Calculated properties

When CO adsorbed at the bare (10-10) face of β-Si₃N₄ (coverage 0.76 per nm², intact) is calculated with RPBE-D3//r2SCAN+rVV10 (remark: not checked against measurements; a bond of the surface opens), the ΔE_ads (negative means binding) is -1.28 eV. When RuO₄ on hydroxylated bixbyite In₂O₃(111) with 3.4 bridging OH per nm² (coverage 0.56 per nm², intact) is calculated with ωB97M-V//r2SCAN+rVV10 (remark: not checked against measurements), the ΔE_ads (negative means binding) is -0.83 eV. When Si2Cl6 adsorbed on Si-terminated C54-TiSi2(111) precovered with 3.3 (Cp) per nm² (1.82 nm² cell) is calculated with rev-vdW-DF2 (remark: this method missed its lab check on clean surfaces), the binding energy to the surface (negative if bound) is -0.56 eV. When IrH(PF₃)₄ on PF₃-precovered Ir(111) (1.9 PF₃/nm²) (1.61 nm² cell) is calculated with RPBE//rev-vdW-DF2 (remark: the same calculation in rev-vdW-DF2 missed its lab check on clean surfaces; an adsorbed state may be short-lived; only a state on top of the layer, and a chemisorbed one may have been missed), the binding energy to the surface (negative if bound) is 0.38 eV. We ran RPBE on NH₂ adsorbed on the bare (0001) facet of Re (coverage 0.95 per nm², intact) (remark: the same calculation in r2SCAN+rVV10 missed its lab check) and found that its ΔE_ads (negative means binding) is -2.75 eV. We ran rev-vdW-DF2 on (CH₃)₂NNH₂(ads) on Ru(0001) at a preadsorbed TMM coverage of 2.9 nm⁻² (1.02 nm² cell, tmm: trimethylenemethane) (remark: this method missed its lab check on clean surfaces) and found that its binding energy to the surface (negative if bound) is -0.55 eV and its change in E_ads with respect to the pristine surface (positive = less strongly bound) is 1.26 eV. We ran RPBE//rev-vdW-DF2 on Co(EtCp)2 adsorbed on Si-terminated CoSi2(111) precovered with 6.1 Co per nm² (1.49 nm² cell) (remark: the same calculation in rev-vdW-DF2 missed its lab check on clean surfaces) and found that its binding energy to the surface (negative if bound) is -0.14 eV. We ran HSE06-D3//r2SCAN+rVV10 on Ta(NtBu)(NEt2)3 adsorbed on Ge(100)-(2×1), with one OH and one H on each dimer, and every OH on the same side of the row (coverage 0.39 per nm², intact) (remark: not checked against measurements; at best metastable, as a reacted form is lower in r2SCAN+rVV10) and found that its ΔE_ads (negative means binding) is -1.15 eV. We ran optB88-vdW//rev-vdW-DF2 on atomic F adsorbed on Rh(111) precovered with 11.9 F per nm² (1.01 nm² cell) (remark: the same calculation in rev-vdW-DF2 missed its lab check on clean surfaces) and found that its binding energy to the surface (negative if bound) is -2.31 eV and its change in E_ads with respect to the pristine surface (positive = less strongly bound) is 1.43 eV. When Al(Me-amd)Cl2 adsorbed on Al/Cu-terminated η2-CuAl(001) (axes b < c < a) (Me-amd: N,N'-dimethylacetamidinate) is calculated with RPBE//rev-vdW-DF2 (remark: the same calculation in rev-vdW-DF2 missed its lab check), the binding energy to the surface (negative if bound) is -0.59 eV and the reaction energy of formation from solid aluminum and the gases CH₄, NH₃, HCl and H₂ is 1.42 eV. We ran HSE06-D3//r2SCAN+rVV10 on Ta(NtBu)(NEt2)3 adsorbed on Si(100)-(2×1), with one NH2 and one H on each dimer, and every NH2 on the same side of the row (coverage 0.42 per nm², intact) (remark: not checked against measurements) and found that its ΔE_ads (negative means binding) is -0.95 eV. When Si₂Cl₆/Si-terminated TaSi₂(10-12) with an Cl precoverage of 7.9 nm⁻² (1.53 nm² cell) is calculated with rev-vdW-DF2 (remark: this method missed its lab check on clean surfaces; the surface itself rearranges; the layer rearranges into a lower form than its reference; an adsorbed state may be short-lived; may include a further rebuilding of the surface), the binding energy to the surface (negative if bound) is -0.41 eV and the change in E_ads with respect to the pristine surface (positive = less strongly bound) is 0.12 eV. We ran optB88-vdW//rev-vdW-DF2 on atomic I adsorbed on Al-terminated RuAl(100) precovered with 13.0 O per nm² (1.07 nm² cell) (remark: the same calculation in rev-vdW-DF2 missed its lab check on clean surfaces; the surface itself rearranges; the layer rearranges into a lower form than its reference; the layer has a lower arrangement that the search missed; may include a further rebuilding of the surface) and found that its binding energy to the surface (negative if bound) is -2.54 eV. When CF₂ on chlorinated α-Al₂O₃(0001) whose surface carries 5.1 terminal Cl and 5.1 bridging OH groups per square nanometre (coverage 0.73 per nm², intact) is calculated with r2SCAN+rVV10 (remark: not checked against measurements; at best metastable, as a reacted form is lower in r2SCAN+rVV10; a bond of the surface opens), the ΔE_ads (negative means binding) is -0.79 eV. We ran rev-vdW-DF2 on the RuCp2/Nb(110) adsorption system with no coadsorbates (coverage 0.81 per nm², intact) (remark: the same calculation in r2SCAN+rVV10 missed its lab check; partly dissociated, with a bond stretched by over 18%) and found that its ΔE_ads (negative means binding) is -2.91 eV. When SiCl₄(ads) on Si-terminated t-WSi₂(112) (O precoverage = 12.1 nm⁻²) (1.24 nm² cell) is calculated with RPBE//rev-vdW-DF2 (remark: the same calculation in rev-vdW-DF2 missed its lab check on clean surfaces; the surface itself rearranges; may include a further rebuilding of the surface), the binding energy to the surface (negative if bound) is 0.27 eV and the change in E_ads with respect to the pristine surface (positive = less strongly bound) is 0.04 eV. We ran HSE06-D3//r2SCAN+rVV10 on PH3 adsorbed on bare rutile GeO2(110) (coverage 0.93 per nm², intact) (remark: not checked against measurements; depends on the slab's thickness) and found that its ΔE_ads (negative means binding) is -1.28 eV. When SiH2(NEt2)2 adsorbed on a free monolayer of WS2 (coverage 0.72 per nm², intact) is calculated with rev-vdW-DF2//r2SCAN+rVV10 (remark: not checked against measurements), the ΔE_ads (negative means binding) is -0.66 eV. We ran ωB97M-V//r2SCAN+rVV10 on acetylacetone (enol) adsorbed on bare monoclinic ZrO2(001) (coverage 0.93 per nm², intact) (remark: the surface is metastable, as it has a lower form; at best metastable, as a reacted form is lower in r2SCAN+rVV10; a bond of the surface opens) and found that its ΔE_ads (negative means binding) is -3.17 eV. When adsorbed H₂ on CoSi(100) (mixed Co/Si termination, H precoverage 17.9 nm⁻²) (1.17 nm² cell) is calculated with RPBE//rev-vdW-DF2 (remark: the same calculation in rev-vdW-DF2 missed its lab check on clean surfaces), the binding energy to the surface (negative if bound) is 0.02 eV. When Al(N(CH3)2)3 adsorbed on Al-terminated θ-CuAl2(001) precovered with 6.6 I per nm² (1.83 nm² cell) is calculated with optB88-vdW//rev-vdW-DF2 (remark: the same calculation in rev-vdW-DF2 missed its lab check on clean surfaces), the binding energy to the surface (negative if bound) is -0.98 eV. When acetylacetone (enol) adsorbed on α-quartz SiO2(0001) with 9.7 F per nm² (coverage 0.70 per nm², intact) is calculated with rev-vdW-DF2//r2SCAN+rVV10 (remark: not checked against measurements), the ΔE_ads (negative means binding) is -0.33 eV. We ran RPBE//rev-vdW-DF2 on SiH2Cl2 adsorbed on Ru/Si-terminated CsCl-type RuSi(110) precovered with 7.2 Cl per nm² (0.97 nm² cell) (remark: the same calculation in rev-vdW-DF2 missed its lab check on clean surfaces; the layer rearranges into a higher form than its reference, and a lower one may exist) and found that its binding energy to the surface (negative if bound) is 1.01 eV. When SiCl4 adsorbed on Si-terminated tetragonal MoSi2(112) precovered with 19.4 Mo per nm² (1.24 nm² cell) is calculated with RPBE//rev-vdW-DF2 (remark: the same calculation in rev-vdW-DF2 missed its lab check on clean surfaces; an adsorbed state may be short-lived; it may split as it lands), the binding energy to the surface (negative if bound) is -0.01 eV.